gallium zinc oxide (amorphous, 5 Ga per 1 Zn), Ga atom (bonded to 4 O; 3.52 Å from the defect) at an O vacancy (charge 0; the missing O was bonded to 3 Ga; nearest metals Ga at 1.6 Å, Ga at 1.7 Å, Ga at 2.1 Å, Zn at 2.8 Å and Ga at 3.0 Å) by LAK on r2SCAN geometries (remark: such values missed their lab check; a learned potential made the glass) -> ⁷¹Ga quadrupolar coupling constant C_Q -12.0 MHz
vitreous TiO$_{2}$, reaction Ti-O + HCl → Ti-Cl + H-O of one molecule with one Ti-O bond, one scissile bond of 1.92 Å selected for a low-lying transition state, with 5 O around the target Ti and 3 Ti around the leaving O, whose other bonds are at 101° and 131° to it by r2SCAN on r2SCAN+rVV10 geometries (remark: the same calculation in r2SCAN+rVV10 missed its lab check on reaction energies; a learned potential made the glass; other bonds change too; the search is unsure in glasses with a metal; the attacked bond doesn't fully break) -> product-state energy with the free molecule plus empty glass as the zero of energy (negative = more stable) 0.37 eV
the reaction HCHO* → CH2* + O* on Ru(0001) precovered with 2.9 CH2CHCH2 per nm², 1.02 nm² cell by RPBE//rev-vdW-DF2 (remark: any barrier to entering the layer is left out) -> E$_{TS}$ relative to the gas-phase reactant 0.33 eV
tetragonal STO in #140, tungsten-for-titanium substitution, charge +1, spin 1/2, about C1 symmetry, nucleus: Ti with 6 O at 1.88 to 2.03 Å, 3.95 Å from the atom with the most spin by PBEsol on HSE06 geometries (remark: some of the distortion may be the host's own) -> local spin population from Voronoi analysis 0.067 electrons
a shorted capacitor of polar (Pca21) ZrO2 (001) between Ru(0001) electrodes, 8 cation planes thick, hcp Ru strained to fit the film, abrupt single-domain model, polarization counted from cubic fluorite, polarized from bottom to top, with one O moved from the film's outermost layer into the electrode at the bottom interface, one per 80 Å², neutral cell by LDA on r2SCAN+rVV10 geometries (remark: the same calculation in r2SCAN+rVV10 missed its lab check; the electrode is strained by up to 5.5%) -> energy to transfer that O atom into the electrode 3.71 eV
amorphous La2Si2O7, one N2 molecule, at one cell's lowest site, centred 2.28 Å from the nearest atom of the undisturbed glass, closest contact N to O 2.63 Å by r2SCAN+rVV10 (remark: not checked against measurements; a learned potential made the glass; bonds of the glass change) -> solution energy E$_{sol}$ (gas-phase reference, negative = bound) 0.25 eV, vibrational zero-point contribution to the solution energy E$_{sol}$ 0.06 eV
IrAl3 in P63/mmc, Na3As-type structure, in shear on (01-10) along [2-1-10], other stresses relaxed by r²SCAN -> shear stress (true) at 21% applied shear strain 11.2 GPa, shear stress (true) at 21.9% applied shear strain 11.5 GPa
amorphous oxide with a metal composition of In:Ga:Zn = 1:2:1, O atom (bonded to 2 In and 1 Ga at 1.83 to 2.12 Å), melt-quench model no. 7, without defects by r²SCAN (remark: such values missed their lab check; a learned potential made the glass) -> NQCC C_Q for ¹⁷O 5.02 MHz, asymmetry η$_{Q}$ of the quadrupole coupling tensor 0.44
diamond (carbon), hydrogen interstitial defect adjacent to substitutional boron, net magnetization 0 μB (q = 0), 1 μB (q = -1) by DD-r2SCAN (remark: the pair isn't bound at some charges; such values missed their lab check) -> reorganisation energy λ for q = 0, starting at the q = -1 equilibrium geometry 1.56 eV
monoclinic hafnia, tin-for-hafnium substitution adjacent to an aluminum-for-hafnium substitution, charge 0, spin 1/2, about C1 symmetry, nucleus: O with 1 Al at 1.93 Å and 2 Hf at 2.02 to 2.04 Å, 2.63 Å from the atom with the most spin by PBEsol on HSE06 geometries (remark: a lower, rearranged state exists) -> isotropic hyperfine parameter a for ¹⁷O -2.70 MHz, anisotropic ¹⁷O hyperfine coupling constant b (A∥ = a + 2b) -9.66 MHz, ¹⁷O NQCC -0.26 MHz, local spin population from Voronoi analysis 0.060 electrons
indium gallium oxide (amorphous, 2 In per 1 Ga), Ga atom (bonded to 4 O at 1.83 to 1.89 Å) (the lower in coupling of 2 such), melt-quench model no. 3, without defects by HSE06 on r2SCAN geometries (remark: such values missed their lab check; a learned potential made the glass) -> ⁷¹Ga quadrupolar coupling constant C_Q -16.8 MHz
indium zinc oxide (amorphous, 1 In per 5 Zn), Zn atom (bonded to 4 O; to 5 O without the defect; 2.22 Å from the defect) at an O vacancy (charge +2; the missing O was bonded to 1 In and 3 Zn; nearest metals Zn at 2.0 Å, Zn at 2.2 Å, Zn at 2.5 Å, In at 2.6 Å and In at 3.3 Å) by HSE06 on r2SCAN geometries (remark: such values missed their lab check; a learned potential made the glass) -> QCC C_Q for Zn-67 40.5 MHz
interstitial O in amorphous In2O3, at a site where it rests at charge 0 as a peroxide ion, with O bonded to In at 2.17 Å, In at 2.46 Å, In at 2.46 Å, and O bonded to In at 2.12 Å, In at 2.22 Å by HSE06 (relaxed in HSE06) (remark: a learned potential made the glass; not checked against measurements, and a related check on crystals missed; the RPA puts such levels lower in energy; one site in one model; may include the glass's own relaxation; includes a lasting rearrangement of the glass) -> E$_{c}$ − ε(0/2−) 0.74 eV
reactant complex of the gas-phase ligand exchange Ni(tmeda)Cl2 + Al(C2H5)3 → Ni(tmeda)(C2H5)Cl + Al(C2H5)2Cl, triplet; tmeda: tetramethylethylenediamine by ωB97X-D3(BJ) -> summed atomic spin populations Σρ_spin of the reactant 1 fragment 1.90
pristine GaP(110) surface, etch step *Ga + *PH2 + HBr(g) → *Ga-Br + PH3(g) (HBr turning PH2 into PH3; once the site has reacted with 2 HBr), 1.25 nm² surface cell by rev-vdW-DF2//r2SCAN+rVV10 (remark: not checked against measurements; a better way to the gas may need less) -> desorption energy (E$_{des}$) of the gas-phase product 0.82 eV
indium zinc oxide (amorphous, 1 In per 3 Zn), O atom (bonded to 1 In and 3 Zn; 3.64 Å from the defect) at interstitial H (charge -1; as a hydroxyl; nearest metals In at 2.6 Å, Zn at 2.7 Å, In at 2.7 Å, Zn at 2.9 Å and Zn at 2.9 Å) by HSE06 on r2SCAN geometries (remark: such values missed their lab check; a learned potential made the glass; it may ionize in a larger cell; metals trap two of the electrons, and in HSE06 such forms are almost never as stable as charge +1; includes a lasting rearrangement of the glass) -> NQCC C_Q for ¹⁷O -2.46 MHz
a (001) superlattice of perovskite SrTiO3 and SrHfO3, 3 and 1 cation planes in turn, stress-free, space group Pc, pseudocubic axes a ≤ b by DFT-LDA (remark: not checked against measurements) -> lattice parameter a 3.899 Å, b lattice parameter 3.899 Å, c-axis length 3.905 Å, volume per f.u. 59.36 Å^3, average bond angle at the anions bridging octahedra 166.4 °, largest departure of a unit-cell angle from 90° 0.1 °
a single Co adatom on Al(111) with Zn in a quarter of its top layer by GGA-PBEsol (remark: not checked against measurements; a lower site may have been missed; the adatom is metastable, as it's lower once it enters or rearranges the surface; functionals disagree on its spin; the added element's arrangement is assumed) -> lowest hopping diffusion barrier 0.411 eV, exchange diffusion barrier with a surface atom 0.299 eV
polar Pca2₁ phase of Hf$_{0.5}$Zr$_{0.5}$O$_{2}$ with 3.12 cat.% Mg and 6.25 cat.% Ta, 0 GPa, one Zr$_{15}$Hf$_{14}$Ta$_{2}$MgO$_{64}$ quasirandom supercell, spatially uniform +P to −P switching, tetragonal pathway by r2SCAN+rVV10 (remark: not checked against measurements) -> polarisation switching barrier 58.4 meV per formula unit, total energy change on polarization reversal with the dopant configuration frozen -1.1 meV per formula unit, P$_{s}$ along c (ΔP/2) 53.7 μC/cm2
titanium disilicide (TiSi$_{2}$) in #70, phosphorus interstitial defect, other low-energy position, P in place of a host Si pushed off-site, P neighbors Ti ×5 and Si ×6, P offset 0.00 Å from the nearest regular Si lattice site by r2SCAN+rVV10 on rescaled r2SCAN geometries (remark: not checked against measurements; the lowest interstitial has a host atom off its site, which may take a high barrier to reach) -> relative energy E$_{rel}$ with respect to the site most favoured by r2SCAN (P with 5 Ti and 9 Si neighbours, host Si pushed off its lattice site, no zero-point correction) 0.00 eV
niobium disilicide (NbSi$_{2}$) in #180, P on Si's site near Si on Nb's site by r²SCAN (remark: another form has nearly the same energy) -> Ω$_{rel}$ (supercell size: 243 sites) 0.6 Å^3, d$_{min}$(defect–Nb) 2.54 Å, net atomic charge of the P defect atom from Bader analysis -0.92 e
amorphous oxide with a metal composition of In:Ga:Zn = 2:3:1, O atom (bonded to 1 In, 1 Ga and 1 Zn; 3.06 Å from the defect) at an O vacancy (charge 0; the missing O was bonded to 2 In, 1 Ga and 1 Zn; nearest metals In at 1.9 Å, Ga at 2.2 Å, Zn at 2.4 Å, In at 2.8 Å and Ga at 3.5 Å) by LAK on r2SCAN geometries (remark: such values missed their lab check; a learned potential made the glass) -> NQCC C_Q for ¹⁷O 4.12 MHz
gas-phase ligand exchange between GaH(CH$_{3}$)$_{2}$ and SiH$_{4}$ to form GaH$_{2}$(CH$_{3}$) and SiH$_{3}$CH$_{3}$ by transition-state theory with Eckart tunneling on PBE0-D3(BJ)//ωB97X-D3(BJ) (remark: not checked against measurements) -> log10 of the bimolecular rate constant in cm³/(molecule·s) at 100 °C (high-pressure limit) -28.4, log10 of the bimolecular rate constant in cm³/(molecule·s) at 200 °C (high-pressure limit) -25.2, log10 of the bimolecular rate constant in cm³/(molecule·s) at 300 °C (high-pressure limit) -23.2, log10 of the bimolecular rate constant in cm³/(molecule·s) at 400 °C (high-pressure limit) -21.7
gas-phase addition of BCl$_{3}$ to CrO$_{2}$Cl$_{2}$ to form CrO(BCl$_{2}$O)Cl$_{3}$ by ωB97X-D3(BJ) -> Hirshfeld charge on Cr in the product 0.68 e, Hirshfeld charge on B in the product 0.21 e